DFT-r2SCAN gives BiRh2Te (No. 187) a K_0 of 132 GPa.
HSEsol gives Cd26KSe26I (No. 216) a net spin moment of 0.00 Bohr magnetons per atom.
DFT-HSE06 gives TaBiSr2O6 (No. 14) a calculated E_g (direct) of 3.61 eV.
DFT-PBEsol predicts that the (30-32) surface of Cu6Ga2Al (P-62m) has a WF of 4.51 eV.
DFT-r2SCAN predicts that the Pd6ThNa (211) surface (No. 123) has a WF of 3.64 eV.
r2SCAN+rVV10 predicts that Hf12CsGe12Sb8Te4 (No. 69) has a weighted surface energy of the Wulff shape of 0.47 J m⁻², a fractional area of the dominant set of symmetry-equivalent faces on the Wulff polyhedron of 71 %, an equilibrium morphology flatness of 5.34, an elongation of the crystal's equilibrium form of 1.01, a sphericity Ψ of the equilibrium particle shape of 0.61 and a formation energy of a 5 nm nanoparticle of -0.487 eV per atom.
DFT-r2SCAN gives the α-Rh2As (210) surface a WF of 4.85 eV.
DFT-PBEsol gives the TaTiB3 (150) surface (No. 63) a specific surface energy of 3.76 J m⁻².